Simulation summary

[r2SCAN meta-GGA] hexagonal nickel aluminum silicide (Ni3Al9Si) in P6_3/mmc: volume = 14 Å³ per atom
[r²SCAN+rVV10] tetragonal ordered BaTe0.25Se0.75 in I4/mmm: volume = 38 Å³ per atom
[r2SCAN meta-GGA] monoclinic scandium magnesium oxide (Sc3MgO) in Cm: volume = 18 Å³ per atom
[r²SCAN+rVV10] orthorhombic Ba-Ag-Bi compound BaAgBi3 in Pmn2_1: volume = 33 Å³ per atom
[r²SCAN+rVV10] triclinic C13H11NO in P-1: volume = 9 Å³ per atom
[r2SCAN meta-GGA] cubic CIn2La6O in Fm-3m: volume = 28 Å³ per atom
[r²SCAN+rVV10] monoclinic Cl4Na2O2U in C2/m: volume = 29 Å³ per atom
[r2SCAN meta-GGA] tetragonal Ti-Mn-Ir compound Ti4MnIr3 in I4/mmm: volume = 14 Å³ per atom